the bond-breaking step SiH4* → SiH3* + H* on bromine-precovered molybdenum (110), 6.2 Br nm⁻² (cell cross-section 1.12 nm^2) was studied in harmonic transition-state theory on RPBE//rev-vdW-DF2, where its log10 of the unblocked reaction probability per gas-surface encounter at 300 °C (no blocking by the layer) equals -0.8.
Within harmonic transition-state theory on r2SCAN+rVV10//rev-vdW-DF2, the reaction NH3* → NH2* + H* on Ru(10-15) precovered with 8.9 O per nm² (1.35 nm² cell) (remark: the same calculation in rev-vdW-DF2 missed its lab check on clean surfaces' barriers; the barrier may be too high, as the path starts above the reactants' lowest state; the layer rearranges into a higher form than its reference, and a lower one may exist; the search may have missed a lower arrangement of the layer; any barrier to entering the layer is left out) is found to have a log10 of the unblocked reaction probability per gas-surface encounter at 300 °C (no blocking by the layer) of -5.8.